[r²SCAN] beta-silicon nitride (P63/m, hexagonal), Sn_Si center, charge 0, atom: N with 3 Si at 1.75 to 1.76 Å, 3.0 Å from the defect: ground-state q_Bader(N) = -2.31 e, defect-induced change in the Bader charge on nitrogen = 0.00 e
[optB88-vdW//rev-vdW-DF2] bond scission in Mo(NH2)F2* to give MoF2* and NH2* on a β-Mo2N(001) slab terminated by Mo and N atoms (remark: this method puts whole depositions too far uphill): Δ_rE for separately adsorbed species = 0.21 eV